First-principles data

1. bilayer of PtSSe (S-Pt-Se from the bottom) on PtSSe (Se-Pt-S from the bottom) midway between AcB CbA and AcB AcB stacking, atomic planes listed from the bottom, A/B/C for anions and a/b/c for cations: rev-vdW-DF2 (remark: not checked against measurements; sensitive to the choice of valence shells) energy relative to AcB CbA stacking -0.85 meV per unit cell, interlayer spacing between the facing atomic planes 2.882 Å